a (112̄0)-oriented AsLaNZn surface (R3m) (thickness t = 5.9 Å) was studied in AM05, where its electronic density of states near the Fermi level (within about 0.2 eV) equals 0.836 states/eV per atom.
Within r2SCAN meta-GGA, In₄Rh (P4/mmm) is found to have an electronic density of states near the Fermi level (within about 0.2 eV) of 0.499 states/eV per atom.
Within TM, CuPt₂ (Cmcm) is found to have an electronic density of states near the Fermi level (within about 0.2 eV) of 0.933 states/eV per atom.
Within vdW-DF3-opt2, a (001)-oriented Al₂PdPt₈ surface (C2/m) (thickness t = 5.9 Å) is found to have an electronic density of states near the Fermi level (within about 0.2 eV) of 0.855 states/eV per atom.
A (001)-oriented film of Au₆Cu₅In (film thickness ~13 Å, {110}-oriented with respect to the parent cubic axes, Pt in place of the outermost Au) was studied in WC, where its electronic density of states near the Fermi level (within about 0.2 eV) equals 0.338 states/eV per atom.
Ti2Fe (I4/mmm) was studied in rev-vdW-DF2, where its electronic density of states near the Fermi level (within about 0.2 eV) equals 1.181 states/eV per atom and its average electron speed at the Fermi level equals 2.427 10⁵ m/s.
Ir5InGa4 (P4/mmm) was studied in DFT-LDA, where its electronic density of states near the Fermi level (within about 0.2 eV) equals 0.282 states/eV per atom.
Within r2SCAN+rVV10, CuGaSn (R-3m) is found to have an electronic density of states near the Fermi level (within about 0.2 eV) of 0.337 states/eV per atom.
Within HSE06 hybrid DFT, a (111)-oriented fcc Co surface (thickness t = 10.0 Å) is found to have an electronic density of states near the Fermi level (within about 0.2 eV) of 0.251 states/eV per atom, a spin polarization near E_F of -13.13 % and a highest spin moment of any atom of 2.107 μ_B.
Within WC, Au₄Lu (I4/m) is found to have an electronic density of states near the Fermi level (within about 0.2 eV) of 0.270 states/eV per atom.
Within GGA-PBEsol, a (101̄0)-oriented CoGeNi surface (P6̄2m) (thickness t = 5.7 Å) is found to have an electronic density of states near the Fermi level (within about 0.2 eV) of 1.143 states/eV per atom, a spin polarization near E_F of -52.37 % and a highest spin moment of any atom of 1.049 μ_B.
The (110) surface of WIr3Co2 (C2/m) (7.6 Å film) was studied in HSE06 hybrid DFT, where its electronic density of states near the Fermi level (within about 0.2 eV) equals 0.482 states/eV per atom, its spin polarization near E_F equals -8.42 % and its highest spin moment of any atom equals 2.486 μ_B.
Ca₃Co₄Ga₂ (C2/m) was studied in HSE06 hybrid DFT, where its electronic density of states near the Fermi level (within about 0.2 eV) equals 0.332 states/eV per atom, its spin polarization near E_F equals 27.92 % and its highest spin moment of any atom equals 1.852 μ_B.
Within r2SCAN+rVV10, a (101̄0)-oriented Al₃FeLa₃Si₂ surface (P6̄2m) (thickness t = 6.1 Å) is found to have an electronic density of states near the Fermi level (within about 0.2 eV) of 0.511 states/eV per atom, a spin polarization near E_F of -30.87 % and a highest spin moment of any atom of 2.623 μ_B.
Within GGA-PBEsol, a (110)-oriented Mo₃Nb surface (Fm3̄m) (thickness t = 6.7 Å) is found to have an electronic density of states near the Fermi level (within about 0.2 eV) of 1.148 states/eV per atom.
Within r2SCAN meta-GGA, a (101̄0)-oriented B₃Os₂ surface (P6₃/mmc) (thickness t = 7.6 Å) is found to have an electronic density of states near the Fermi level (within about 0.2 eV) of 0.303 states/eV per atom.
The (101) surface of Ta4GaB (P4/mcc) (9.6 Å film) was studied in HSE06 hybrid DFT, where its electronic density of states near the Fermi level (within about 0.2 eV) equals 0.508 states/eV per atom.
Within r2SCAN meta-GGA, a (110)-oriented Ni₇Pt₃ surface (C2/m) (thickness t = 14.0 Å) is found to have an electronic density of states near the Fermi level (within about 0.2 eV) of 0.986 states/eV per atom, a spin polarization near E_F of -68.84 % and a highest spin moment of any atom of 0.992 μ_B.
Within HISS, the (100) surface of YRuSi (P4/nmm) (18.7 Å film) is found to have an electronic density of states near the Fermi level (within about 0.2 eV) of 0.521 states/eV per atom.
Within DFT-LDA, a (010)-oriented Hf₂Se₃ surface (C2/c) (thickness t = 11.1 Å) is found to have an electronic density of states near the Fermi level (within about 0.2 eV) of 0.568 states/eV per atom.
The (10-10) surface of Ti6In2N (P-3m1) (10.2 Å film) was studied in r2SCAN+D3(BJ)-ATM, where its electronic density of states near the Fermi level (within about 0.2 eV) equals 1.294 states/eV per atom.
NiTi₂ (I4/mmm) was studied in r2SCAN meta-GGA, where its electronic density of states near the Fermi level (within about 0.2 eV) equals 0.703 states/eV per atom and its average electron speed at the Fermi level equals 3.726 10⁵ m/s.
The (110) surface of FeCoGaSi (F-43m) (3.9 Å film) was studied in HSE06 hybrid DFT (remark: doubtful: the cells may be in different spin or electronic states, so their differences needn't come from the stated change), where its electronic density of states near the Fermi level (within about 0.2 eV) equals 0.096 states/eV per atom.
Within r2SCAN meta-GGA, F₆Hg₂TlW (Immm) is found to have an electronic density of states near the Fermi level (within about 0.2 eV) of 1.553 states/eV per atom.